Computed values

* Cu₂In₄SbPS₄ in C222, orthorhombic: DFT (PBEsol) frequency of the lowest Γ-point optical mode (negative values denote imaginary frequencies) 41.17 cm^-1
* KRbRuS₂Cl₄ in I-4m2, tetragonal: DFT (PBEsol) (remark: doubtful: two programs disagree under PBEsol) frequency of the lowest Γ-point optical mode (negative values denote imaginary frequencies) -117.7 cm^-1
* zinc-blende cupric oxide, +1.2% axial strain in the [110] direction: DFT (PBEsol) frequency of the lowest Γ-point optical mode (negative values denote imaginary frequencies) 322.4 cm^-1
* Al-Sc-In compound AlSc₂In in Cmcm, orthorhombic: PET-OMAD-S (machine-learned potential) (remark: doubtful: it relaxed to a cell whose proportions differ from the given one's by over 8%) frequency of the lowest Γ-point optical mode (negative values denote imaginary frequencies) 50.80 cm^-1
* silver iridium sulfide AgIrS₂ in R3m, rhombohedral: r2SCAN meta-GGA frequency of the lowest Γ-point optical mode (negative values denote imaginary frequencies) 20.42 cm^-1
* Pt-Cu compound PtCu₂ in C2/m, monoclinic: r2SCAN meta-GGA frequency of the lowest Γ-point optical mode (negative values denote imaginary frequencies) 86.98 cm^-1
* Sr-Pt-Ga compound SrPtGa₃ in I4mm, tetragonal, 5 GPa: MACE-MPA-0 (machine-learned potential) frequency of the lowest Γ-point optical mode (negative values denote imaginary frequencies) 77.66 cm^-1
* Zn₅STe₄ in I-4m2, tetragonal: DFT (PBEsol) frequency of the lowest Γ-point optical mode (negative values denote imaginary frequencies) 43.08 cm^-1
* Ca₂Au₂PSb in P3m1, trigonal, 4 GPa: DFT (PBEsol) frequency of the lowest Γ-point optical mode (negative values denote imaginary frequencies) 59.98 cm^-1
* strontium calcium germanide SrCa₃Ge₄ in Cm, monoclinic, +2% axial strain in the [100] direction: r2SCAN meta-GGA frequency of the lowest Γ-point optical mode (negative values denote imaginary frequencies) 79.28 cm^-1
* Mg-Pd-Ga compound MgPd₂Ga in P4/mmm, tetragonal: HSE06 hybrid DFT (remark: doubtful: it relaxed to a cell whose proportions differ from the given one's by over 8%) frequency of the lowest Γ-point optical mode (negative values denote imaginary frequencies) 88.32 cm^-1
* Ba-Ca-Cu-Zn compound BaCaCu₂Zn₂ in P-3m1, trigonal: HSE06 hybrid DFT frequency of the lowest Γ-point optical mode (negative values denote imaginary frequencies) 56.84 cm^-1
* Ta-Nb compound Ta₅Nb₃ in P4/mmm, tetragonal: DFT (PBEsol) frequency of the lowest Γ-point optical mode (negative values denote imaginary frequencies) 37.62 cm^-1, phonon contribution to the basal-plane electrical resistivity at 300 K 15.46 μΩ cm, c-axis ρ_e-ph at 300 K 16.80 μΩ cm, λ_ep 1.054, electronic mean free path ℓ at 300 K 2.994 nm
* lanthanum scandium sulfide LaScS₂ in R-3m, rhombohedral: HSE06 hybrid DFT frequency of the lowest Γ-point optical mode (negative values denote imaginary frequencies) 106.1 cm^-1
* Rb2PdTe2 in Immm: DFT (PBEsol) frequency of the lowest Γ-point optical mode (negative values denote imaginary frequencies) 42.96 cm^-1, mean κ_lat (T = 300 K) 1.299 W/(m K), average κ_L at 300 K (isotopically pure) 1.308 W/(m K)
* Ge6SSeTe4 in P3m1, -1% biaxial strain in the (0001) plane: r2SCAN+rVV10 frequency of the lowest Γ-point optical mode (negative values denote imaginary frequencies) 32.67 cm^-1